Computed values

Q: What does LAK on r2SCAN geometries give for an O atom (bonded to 1 In and 3 Ga; to 1 In and 2 Ga without the defect; 2.83 Å from the defect) at an O vacancy holding one H (charge +1; as H on metal; the missing O was bonded to 1 In and 2 Ga; nearest metals Ga at 1.8 Å, Ga at 2.0 Å, In at 2.5 Å, In at 3.2 Å and Zn at 3.2 Å) in amorphous InGaZnO4 quenched at 270 K/ps (remark: such values missed their lab check; a learned potential made the glass; includes a lasting rearrangement of the glass; the sign means little, as η is near 1)?
A: The oxygen-17 quadrupolar coupling C_Q is 3.73 MHz.